According to r2SCAN+rVV10, the 119Sn nuclear gamma resonance (NGR) spectrum of triclinic CaCl₈Sn₂Sr in P1̄, #2 has a Sn Mössbauer isomer shift with respect to CaSnO₃ or SnO₂ of 4.10 mm/s, a quadrupole splitting (QS) at the Sn site of 0.64 mm/s, a Vzz(Sn) of -7.57 ×10²¹ V/m² and a η of the EFG at Sn of 0.33.
At the r2SCAN+rVV10 level, triclinic C₁₁H₇ClN₄O in P1̄, #2 shows a ΔE(VB1–VB2) of 0.08 eV.
At the r²SCAN level, tetragonal PdPt₂Y₂ in P4/mbm, #127 shows a Fermi-level density of states of 0.42 per eV per atom.
According to r²SCAN, hexagonal MnRaS₃ in P6₃/mmc, #194 has a valence-band separation Ev1 − Ev2 within the VBM spin channel of 0.19 eV.
According to r2SCAN shifted to the HSE06 gap, NaAgPdCl6 in P42nm has a static refractive index n(0) of 2.75, a high-frequency relative permittivity of 7.55, a refractive index at 589 nm of 2.81, an optical birefringence (λ → ∞) of 0.407, a Δn(589 nm) of 0.110 and an optical absorption edge at 1 μm⁻¹ (direct transitions only) of 1.34 eV.
At the r²SCAN level, MgCdS2 in R3m shows a me* (∥ ab) of 0.22 m₀ and an electron effective mass along c of 0.24 m₀.
At the r2SCAN + spin-orbit coupling level, triclinic C₁₃H₉IN₂O₆ in P1̄, #2 shows a spin-splitting energy ΔE (VB) of 0.00 meV, a spin-splitting coefficient αVB of 0.00 eV Å, a spin splitting ΔCB of 0.00 meV and a linear spin-splitting coefficient of the conduction band of 0.00 eV Å.
At the r²SCAN level, rhombohedral LaNi₃ in R3̄m, #166 shows a volume per atom of 17.1 Å³/atom.
At the r²SCAN level, hexagonal InN₃Sr₃ in P6₃/m, #176 shows a Vzz(Sr) of 9.83 ×10²¹ V/m², a η of the EFG at Sr of 0.05, a Sr quadrupolar coupling constant CQ (absolute value) of 72.5 MHz, a highest NQR transition frequency for Sr of 12.1 MHz, a Vzz(In) of 30.7 ×10²¹ V/m² and a η of the EFG at In of 0.00.
At the r2SCAN+U level, monoclinic KN₃O₁₁Pu in C2/c, #15 shows a dNN(N–O) of 1.21 Å, a dNN(Pu–O) of 1.73 Å and a dNN(K–O) of 2.90 Å.
According to r2SCAN+rVV10, monoclinic CrInTe₄ in C2/m, #12 has a second-order elastic constant C44 of 27.9 GPa, a second-order elastic constant C55 of 22.9 GPa, a second-order elastic constant C66 of 4.8 GPa, a second-order elastic constant C15 of -10.2 GPa, a second-order elastic constant C25 of 6.4 GPa and a second-order elastic constant C35 of -7.4 GPa.
According to r²SCAN, Mg2Ag4In3 in R-3m has a dNN(Ag–In) of 2.78 Å and a dNN(Mg–Ag) of 2.84 Å.